| crystal | case | theory | remark | result |
|---|---|---|---|---|
| Si(100)-2×1 fully terminated by H–Si–Si–H dimers | reaction Si-H* + SiH3(NiPr2) → Si-NiPr2* + SiH4 (ligand's swap with surface hydrogen), lateral cell size 1.18 nm² | transition-state theory on HSE06-D3(BJ)//r2SCAN+rVV10 | not checked against measurements; a higher saddle may lie on the way | log10(k/s⁻¹) from the adsorbed state at 100 °C -9.3; log10(k/s⁻¹) from the adsorbed state at 200 °C -4.8; log10(k/s⁻¹) from the adsorbed state at 300 °C -1.8; log10(k/s⁻¹) from the adsorbed state at 400 °C 0.3 |
| SiO2(101) (α-cristobalite, 4.9 single silanols/nm²) | reaction O-SiH2Me* + NH3 → O-SiHMe(NH2)* + H2 (co-reactant's ligand exchange; following O-H* + SiH3Me → O-SiH2Me* + H2; the grafted Si is bonded to one O of the surface), lateral cell size 1.63 nm² | transition-state theory on RPBE//r2SCAN+rVV10 | r2SCAN+rVV10 missed its lab check on barriers; a higher saddle may lie on the way | log10(k/s⁻¹) from the adsorbed state at 300 °C -1.6; log10(k/s⁻¹) from the adsorbed state at 400 °C 0.1 |
| NH2/NH-terminated β-Si3N4(0001) (6.0 NH2/nm², 6.0 NH/nm²) | etch step (*N)2(*NH)SiCl + HF(g) + H2O(g) → (*N)2(*NH)SiF + HCl(g) + H2O(g) (HF replacing Cl, with H2O as the proton's relay), 1.50 nm² slab model | transition-state theory on HSE06-D3(BJ)//r2SCAN+rVV10 with a ωB97M-V cluster correction | r2SCAN+rVV10 missed its lab check on barriers; a higher saddle may lie on the way | log10(k/s⁻¹) for barrier crossing from the adsorbed state at 25 °C -21.0; log10(k/s⁻¹) for barrier crossing from the adsorbed state at 250 °C -6.0; log10(k/s⁻¹) for barrier crossing from the adsorbed state at 600 °C 2.0 |
| GaAs(110) passivated by one OH on each outermost Ga and one H on each outermost As | etch step *Ga + *AsH + HF(g) + NH3(g) → *Ga-F + *AsH-H + NH3(g) (HF splitting its H-F bond over Ga and AsH, with NH3 as the proton's relay), A = 1.35 nm² per surface cell | transition-state theory on HSE06-D3(BJ)//r2SCAN+rVV10 | not checked against measurements; the products lie above the transition state; the surface is metastable, as it has a lower form; this method's largest rise lies between other states | common logarithm of the elementary-step rate constant in s⁻¹ at 25 °C, referenced to an intermediate -19.5; common logarithm of the elementary-step rate constant in s⁻¹ at 250 °C, referenced to an intermediate -4.7; common logarithm of the elementary-step rate constant in s⁻¹ at 600 °C, referenced to an intermediate 3.4 |
| Si0.5Ge0.5(100)-2×1 with one H saturating the dangling bond of each dimer atom | etch step (*Ge)2(*GeH)Si(OH) + H2O(g) → (*Ge)2Si(OH)2 + *GeH2 (H2O breaking the Si-Ge dimer bond), at the silicon atom that originally has one 1.66 Å Si-O bond and 2.39, 2.39 and 2.46 Å Si-Ge bonds, losing the 2.46 Å bond, 1.22 nm² per cell | transition-state theory on HSE06-D3(BJ)//r2SCAN+rVV10 with a ωB97M-V cluster correction | r2SCAN+rVV10 missed its lab check on barriers; one random arrangement of the alloy | log10(k/s⁻¹) for barrier crossing from the adsorbed state at 25 °C -9.0; log10(k/s⁻¹) for barrier crossing from the adsorbed state at 250 °C -0.1; log10(k/s⁻¹) for barrier crossing from the adsorbed state at 600 °C 4.6 |
| clean (11-20)-oriented AlN surface | reaction Ga(C2H5)3(g) → Ga(C2H5)2* + C2H5* (dissociative adsorption; Ga(C2H5)2 goes to the N atom and C2H5 to the Al atom) at two bonded surface atoms (bare Al and bare N), lateral cell size 1.07 nm² | transition-state theory on RPBE//r2SCAN+rVV10 | r2SCAN+rVV10 missed its lab check on barriers; a lower path may exist | log10(k/s⁻¹) from the adsorbed state at 1100 °C 11.5; log10(k/s⁻¹) from the adsorbed state at 1350 °C 11.7; log10(k/s⁻¹) from the adsorbed state at 1600 °C 11.9 |
| hydroxylated (001) surface of anatase TiO2, bearing 4.7 terminal OH groups per square nanometre | reaction O-H* + O-Ti(OEt)3* → (O)2Ti(OEt)2* + EtOH (later ligand exchange; following O-H* + Ti(OEt)4 → O-Ti(OEt)3* + EtOH; the grafted Ti is bonded to one O and one OH of the surface), lateral cell area of 1.28 nm² | transition-state theory on HSE06-D3(BJ)//r2SCAN+rVV10 | r2SCAN+rVV10 missed its lab check on barriers; a higher saddle may lie on the way; a lower path may exist; the products lie above the transition state | lg(k/s⁻¹) at 100 °C 5.7; lg(k/s⁻¹) at 200 °C 7.4; lg(k/s⁻¹) at 300 °C 8.5; lg(k/s⁻¹) at 400 °C 9.3 |
| uncovered Al(111) surface | reaction TaCl5 → TaCl4* + Cl* (dissociative adsorption), lateral cell area of 1.10 nm² | transition-state theory on r2SCAN+rVV10 | this method missed its lab check on barriers | log10(k/s⁻¹) from the adsorbed state at 100 °C 11.7; log10(k/s⁻¹) from the adsorbed state at 200 °C 11.9; log10(k/s⁻¹) from the adsorbed state at 300 °C 12.1; log10(k/s⁻¹) from the adsorbed state at 400 °C 12.2 |
| bixbyite Y2O3(111) with a bridging hydroxyl coverage of 3.1 OH/nm² | reaction O-H* + Y(MeCp)3 → O-Y(MeCp)2* + MeCpH (first ligand exchange), lateral cell area of 1.94 nm² | transition-state theory on ωB97M-V//r2SCAN+rVV10 | r2SCAN+rVV10 missed its lab check on barriers; a higher saddle may lie on the way; the products lie above the transition state | log10(k/s⁻¹) from the adsorbed state at 100 °C -3.9; log10(k/s⁻¹) from the adsorbed state at 200 °C -0.3; log10(k/s⁻¹) from the adsorbed state at 300 °C 2.1; log10(k/s⁻¹) from the adsorbed state at 400 °C 3.7 |
| GaN(10-10), clean except for one Sc in the nearest like top site not bonded to the site | reaction H* + H* → H2(g) (recombinative desorption) at two bonded surface atoms (Ga-H and N-H), lateral cell area of 1.32 nm² | transition-state theory on rev-vdW-DF2//r2SCAN+rVV10 | r2SCAN+rVV10 missed its lab check on barriers | lg(k/s⁻¹) at 700 °C 1.9; lg(k/s⁻¹) at 900 °C 3.9; lg(k/s⁻¹) at 1100 °C 5.3 |
| Ge(111), with one H on each top Ge atom | etch step (*Ge)GeH3 + HF(g) + H2O(g) → *GeH + GeH3F(g) + H2O(g) (HF breaking the last Ge-Ge back bond, with H2O as the proton's relay), 1.25 nm² cell | transition-state theory on HSE06-D3(BJ)//r2SCAN+rVV10 with a CCSD(T) cluster correction | r2SCAN+rVV10 missed its lab check on barriers | log10(k/s⁻¹) for barrier crossing from the adsorbed state at 25 °C -21.1; log10(k/s⁻¹) for barrier crossing from the adsorbed state at 250 °C -7.8; log10(k/s⁻¹) for barrier crossing from the adsorbed state at 600 °C -0.8 |
| 3C-SiC(001)-2×1 with the rest of the surface covered by H | reaction SiH2Cl* + H* → SiH2* + HCl(g) (elimination from an adsorbed fragment; the group's Cl leaves with the other site's H, and its Si atom bonds to that site) at the two atoms of one dimer (Si-SiH2Cl and Si-H), lateral cell area of 1.52 nm² | transition-state theory on HSE06-D3(BJ)//r2SCAN+rVV10 | not checked against measurements; a higher saddle may lie on the way; other bonds change too | lg(k/s⁻¹) at 1100 °C 3.8; lg(k/s⁻¹) at 1350 °C 5.4; lg(k/s⁻¹) at 1600 °C 6.5 |
| pristine wurtzite ZnO(10-10) | reaction SiH2(NEt2)2 → SiH2(NEt2)* + NEt2* (dissociative adsorption), lateral cell area of 1.34 nm² | transition-state theory on r2SCAN+rVV10 | this method missed its lab check on barriers; a higher saddle may lie on the way; crowded by its periodic images; the saddle may be that of another motion | log10(k/s⁻¹) from the adsorbed state at 100 °C -1.0; log10(k/s⁻¹) from the adsorbed state at 200 °C 2.0; log10(k/s⁻¹) from the adsorbed state at 300 °C 4.0; log10(k/s⁻¹) from the adsorbed state at 400 °C 5.3 |
| HfF4 (100) surface | ligand transfer F* + GaCl3 → Cl* + GaFCl2, which hands Cl to a top Hf atom (originally bonded to 6 F), A = 1.52 nm² per surface cell | transition-state theory on ωB97M-V//r2SCAN+rVV10 | r2SCAN+rVV10 missed its lab check on barriers; a higher saddle may lie on the way; the products lie above the transition state | log10(k/s⁻¹) from the adsorbed state at 150 °C 7.0; log10(k/s⁻¹) from the adsorbed state at 250 °C 7.9; log10(k/s⁻¹) from the adsorbed state at 350 °C 8.6 |
| non-crystalline InGaZnO4 bearing 6.9 surface OH groups per nm² | reaction O-H* + InEt3 → O-InEt2* + C2H6 (first ligand exchange), lateral cell size 1.16 nm² | transition-state theory on rev-vdW-DF2//r2SCAN+rVV10 | r2SCAN+rVV10 missed its lab check on barriers; one patch of a glass that a learned potential made | log10(k/s⁻¹) from the adsorbed state at 100 °C 9.9; log10(k/s⁻¹) from the adsorbed state at 200 °C 10.4; log10(k/s⁻¹) from the adsorbed state at 300 °C 10.8; log10(k/s⁻¹) from the adsorbed state at 400 °C 11.0 |
| hydroxylated monoclinic ZrO2(001), with 7.5 bridging OH per nm² | reaction O-AlMe(OiPr)* + H2O → O-Al(OH)(OiPr)* + CH4 (co-reactant's ligand exchange; following O-H* + AlMe2(OiPr) → O-AlMe(OiPr)* + CH4; the grafted Al is bonded to two O and one OH of the surface), lateral cell size 1.07 nm² | transition-state theory on HSE06-D3(BJ)//r2SCAN+rVV10 | r2SCAN+rVV10 missed its lab check on barriers | log10(k/s⁻¹) from the adsorbed state at 400 °C 6.0 |